DFT results

At the HSE06 level, AgBaCoH6 (F-43m, no. 216) (lattice parameters set to NaBaCoH6 values) shows a calculated smallest direct gap of 4.428 eV.